Task: estimate the r²SCAN result for B in an interstitial site of the (114) symmetric tilt grain boundary about [1-10] in C11b MoSi2 (0.81 nm² per solute atom) (remark: not checked against measurements).
Answer: minimum segregation energy over all sites, referenced to an interstitial site in bulk MoSi2 (negative = attractive) -1.75 eV

Q: What does r²SCAN give for interstitial nitrogen at the coincidence interface joining the (110) face of tetragonal MoSi2 to the tantalum-terminated (0001) face of TaN in the WC structure (solute coverage 1 atom per 0.71 nm², 4:9 coincidence cell, 0.1° rotation, TaN strained 2.8% and 2.5%) (remark: not checked against measurements; an idealized interface, with no sites tried inside the TaN)?
A: The minimum segregation energy over all sites, referenced to an interstitial site in bulk MoSi2 (negative = attractive) is -4.48 eV.